An O atom (bonded to 3 In and 1 Zn at 1.96 to 2.30 Å) in low-density amorphous InGaZnO4 (5.53 g/cm³) (pristine structure from quench run 2) was studied in r2SCAN with semicore states (remark: such values missed their lab check; a learned potential made the glass), where its ¹⁷O quadrupole coupling constant (C_Q) equals -1.69 MHz.
the formation of acac* and Si(CH3)2* from Si(CH3)2(OC(CH3)(CHC(CH3)(O)))* on the (0001) surface of ruthenium (acac: acetylacetonate) was studied in harmonic transition-state theory on r2SCAN+rVV10//rev-vdW-DF2 (remark: the same calculation in rev-vdW-DF2 missed its lab check on barriers), where its decadic logarithm of the forward rate coefficient in s⁻¹ at 200 °C equals 8.0, its decadic logarithm of the forward rate coefficient in s⁻¹ at 300 °C equals 8.9, its decadic logarithm of the forward rate coefficient in s⁻¹ at 400 °C equals 9.5 and its log₁₀(k_−1/s⁻¹), reverse step, per site with θ = 1 for each reacting adsorbate, T = 300 °C equals 8.5.
MoF6 adsorbed on a full inhibitor layer of ethanol (bound by EtOH + OH* → C2H5O* + H2O; 5.4 per nm²), less one molecule per cell, on amorphous Al2O3 with 7.2 OH per 100 Å² of surface (cell footprint 1.11 nm²) was studied in transition-state theory on rev-vdW-DF2//r2SCAN+rVV10 (remark: not checked against measurements; one patch of a glass that a learned potential made; the slab has a lower form; with estimated vibrations), where its log10 k_des (k_des in s⁻¹) for desorption of the intact molecule at 250 °C equals 12.3.
the second transition state in the aqueous cleavage of the Si-O bond of Si(OH)3-OGe(OH)3 (a cluster model of SiGe's oxide) by HF2⁻ (3 further explicit waters, etchant at 1 mol/L, associative path; at this point: H transfer) was studied in ωB97M-V/SMD//B3LYP-D4, where its Si-O WBO (bond to leaving group) equals 0.45, its IAO-derived charge of the silicon center equals 1.92 e and its partial charge on the leaving oxygen from intrinsic atomic orbital analysis equals -0.86 e.
Within rev-vdW-DF2, one Si atom filling a single Ni vacancy 0.2 Å beneath the Al/Ni-terminated (110) facet of NiAl is found to have a height of the silicon atom over the uppermost atoms of the pristine surface of 0.24 Å, a shift of Si from its lattice site of 0.44 Å, a distance between Si and the closest Al atom of 2.59 Å, a distance between Si and the closest Ni atom of 2.75 Å, a Bader charge on Si of -1.26 e and a Δr_max (host atoms) of 0.15 Å.
Within RPBE, lead (Pb) (Fm-3m, no. 225) is found to have an E_coh per atom of 2.50 eV/atom. In the lab, Pb (Fm-3m) shows a cohesive energy of 2.03 eV per atom (fcc).
HfO2:(La,Ta) in the polar Pca2₁ phase, on 12.5% and 12.5% of cation sites respectively (fully relaxed at zero stress, one Hf24La4Ta4O64 special quasirandom structure, uniform switching path that exchanges the polar and spacer layers) was studied in HSE06 on r2SCAN+rVV10 geometries (remark: the polar phase is strongly distorted), where its calculated band gap (at the transition state) equals 5.66 eV.
Within r2SCAN+rVV10, the band of the rock of CH3 bonded to C (mixed with the C-C stretch of CH2 bonded to C and Si; C-C stretch of CH3 bonded to C; the higher in wavenumber of 2 such; one mode per cell) at the reacting site after the step Si-H* + Si(nPr)(OMe)3 → Si-Si(nPr)(OMe)2* + MeOH on Si(100)-(2×1)-H phase with all dimers doubly occupied as H–Si–Si–H (cell covering 1.2 square nanometres) (remark: the product may have lower forms) is found to have a vibrational frequency in the harmonic approximation of 908 cm⁻¹ and a harmonic wavenumber after deuteration (H → D) of 715 cm⁻¹.
Ta(NMe2)5 adsorbed on TiN(111), with a full layer of O in the places of the next N, and H on one O in three (molecularly adsorbed at 0.62 per nm²) was studied in vdW-DF2 (remark: not checked against measurements; an idealized termination; at best metastable, as a reacted form is lower in r2SCAN+rVV10), where its binding energy to the surface (negative if bound) equals -0.84 eV.
the asymmetric 59° grain boundary (-9 3 4)/(7 -1 -16) in C11b MoSi2 was studied in DFT-r2SCAN, where its excess volume per area, ΔV/A equals 0.32 Å, its smallest distance between two Si atoms equals 2.30 Å, its shortest silicon-molybdenum distance equals 2.39 Å and its smallest distance between two Mo atoms equals 2.88 Å.
Glide on (111) with slip vector 1/6[11-2] in silicon carbide (SiC) (F-43m, no. 216) (glide set, on the plane adjacent to a pre-existing intrinsic stacking fault, as in twinning) was studied in HSE06 on r2SCAN geometries (remark: not checked against measurements; the cell has little or no gap), where its unstable SFE with respect to the perfect crystal, out-of-plane relaxation only equals 3138 mJ/m² and its γ at the end point of the slip curve, zero at the perfect crystal, atoms relaxed only perpendicular to the slip plane equals -10.7 mJ/m².
Within DFT-r2SCAN, tungsten (W) (Im-3m, no. 229) (pure shear stress on the (001) plane in the [100] direction) is found to have a strain energy at 21% shear strain of 333.1 meV per atom, a strain energy at 23.7% shear strain of 421.6 meV per atom, a strain energy at 24.5% shear strain of 448.2 meV per atom, a strain energy at 25.4% shear strain of 480.4 meV per atom, a strain energy at 26.2% shear strain of 515.5 meV per atom and a strain energy at 28% shear strain of 516.6 meV per atom.
The etch step (*Ge)2SiCl2 + HCl(g) → (*Ge)SiCl3 + *GeH (HCl breaking the Si-Ge back bond; once the site has reacted with 1 HCl) on (2×1) Si0.5Ge0.5(100) with one chlorine atom chemisorbed on each atom of the surface dimers (reacting Si: initial d(Si-Cl) = 2.05, 2.07 Å, d(Si-Ge) = 2.40, 2.41 Å, 2.41 Å bond broken, 1.22 nm² supercell) was studied in transition-state theory on r2SCAN+rVV10 (remark: this method missed its lab check on barriers; includes the strain of a crowded layer; one random arrangement of the alloy), where its log10 of the rate of passage through the TS in s⁻¹ per free site from the gas-phase reactant at 1 Torr and 25 °C equals -20.4, its log10 of the rate of passage through the TS in s⁻¹ per free site from the gas-phase reactant at 1 Torr and 250 °C equals -10.6, its log10 of the rate of passage through the TS in s⁻¹ per free site from the gas-phase reactant at 1 Torr and 600 °C equals -5.3, its log10 k (k in s⁻¹, reaction from the adsorbed state, 25 °C) equals -14.7 and its log10 k (k in s⁻¹, reaction from the adsorbed state, 250 °C) equals -4.0.
Within HISS, a vacancy of O in monoclinic ZrO2 (P21/c) (on the O site with 3 Zr neighbours at a mean 2.09 Å, net spin 0 μB at charge +2 and 1 μB at charge +1) (remark: such values missed their lab check) is found to have an E_em for electron capture at q = +2 (vertical, if radiative) of 0.65 eV and a vertical photoionization energy for electron emission from charge state +1 of 3.09 eV.
Within DFT-PBEsol, the band of the Si-N stretch of NH2 bonded to Si (mixed with the motion of the slab's own bonds; 2 modes per cell) at the reacting site before the step N-H* + SiMe3(NMe2) → N-SiMe2(NMe2)* + CH4 on (0001)-oriented β-Si3N4 with 6.0 NH2 and 6.0 NH surface species per nm² (cell covering 1.5 square nanometres) is found to have a mean bond length ⟨r⟩ of the stretching bonds of 1.732 Å.
The N-vacancy pair (NO–VZn) in wurtzite zinc oxide (charge -2, spin 1/2, about Cs symmetry, nucleus: Zn with 1 N at 1.91 Å and 3 O at 1.96 to 2.03 Å, 1.91 Å from the atom with the most spin) was studied in DFT-HSE06, where its quadrupole coupling constant of ⁶⁷Zn equals -24.0 MHz, its η equals 0.10, its site spin magnetisation (Voronoi-cell integration) equals 0.014 electrons, its PAW-sphere s spin population of the atom equals -0.007 electrons, its spin-up minus spin-down p occupation in the atom's PAW sphere equals -0.004 electrons and its atomic d spin population ρ_d (PAW sphere) equals 0.021 electrons.
Within DFT-PBEsol, H on O's site in bixbyite In2O3 (Ia-3) (charge +1) (remark: rough, as an atom is too loosely held to be harmonic) is found to have a minimum principal value of the onsite force-constant tensor Φ_ii of the hydrogen atom of 1.2 eV/Å², a H self-force constant in the principal direction of intermediate stiffness of 1.9 eV/Å² and an on-site spring constant k_max of hydrogen in the direction of greatest stiffness of 3.9 eV/Å².
An O atom (of a hydroxyl; neighbours In at 2.12 Å (which has 6 O), In at 2.12 Å (5 O), In at 2.38 Å (6 O); H at 0.978 Å; 0.98 Å from the defect) at interstitial H (charge +1; as a hydroxyl; nearest metals In at 2.3 Å, In at 2.6 Å, Zn at 2.6 Å, In at 2.6 Å and In at 2.8 Å) in amorphous 4:1:1 indium-gallium-zinc oxide (spectrum broadened by 1 eV, photon energies calibrated using the experimental ZnO peak) was studied in r2SCAN with a full core hole (remark: not checked against measurements; a learned potential made the glass), where its peak absorption cross section at the oxygen K edge (1st peak out of 2) equals 1.19 Mb and its O K-edge XAS peak cross-section (peak 2 of 2) equals 1.11 Mb.
a free-standing (100) slab of polar orthorhombic (Pca21) HfO2 with 2 cation layers (polar axis: c, adsorbed H2O: 2 per face, cell area: 25 Å²) was studied in r2SCAN+rVV10 (remark: this method missed its lab check; rough, as the bare film leaves this phase), where its adsorption energy per H2O relative to the bare film (negative if favorable) equals -1.417 eV.
the gas-phase reaction Re(SiH3)(CO)5 → Re(CO)5 + SiH3 was studied in ωB97M-V//PBE0-D3(BJ) (remark: not checked against measurements), where its enthalpy of bond dissociation at 298 K equals 296.7 kJ mol⁻¹, its Gibbs free energy of reaction at 298 K and 1 bar equals 247 kJ mol⁻¹, its Gibbs free energy of reaction at 500 K and 1 bar equals 212 kJ mol⁻¹ and its Gibbs free energy of reaction at 700 K and 1 bar equals 177 kJ mol⁻¹.
Within DFT-PBEsol, monoclinic P21/c HfO2 with 3.12% cation-site Sr doping and 1.56% of O sites vacant for charge compensation (Hf31SrO63 SQS supercell, one configuration, matched to the polar phase's (111) plane at +2% biaxial strain, own lowest-energy orientation) (remark: not checked against measurements) is found to have a ΔE vs. polar Pca21 film of -13.7 meV per formula unit.
Within HSE06 on r2SCAN geometries, an O atom (bonded to 2 Ga and 1 Zn at 1.85 to 1.96 Å) in amorphous 1:2:1 indium-gallium-zinc oxide (pristine structure from quench run 3) (remark: such values missed their lab check; a learned potential made the glass) is found to have a ¹⁷O quadrupole coupling constant (C_Q) of 6.28 MHz.
monoclinic (P21/c) Hf0.5Zr0.5O2 with Ca on 6.25% of the cation sites and Nb on 12.5% of the cation sites (stress-free, one quasi-random Hf13Zr13Nb4Ca2O64 cell) was studied in DFT-HSE06 (remark: not checked against measurements), where its ⟨ε_∞⟩ equals 4.48.
Within LAK on r2SCAN geometries, an O atom (bonded to 1 In and 2 Ga; 3.11 Å from the defect) at an O vacancy (charge 0; the missing O was bonded to 3 In and 1 Ga; nearest metals Ga at 1.8 Å, In at 1.8 Å, In at 2.2 Å, In at 2.5 Å and Ga at 3.3 Å) in amorphous indium gallium oxide with an atomic In:Ga ratio of 1:1 (remark: such values missed their lab check; a learned potential made the glass) is found to have a ¹⁷O quadrupole coupling constant (C_Q) of 2.23 MHz.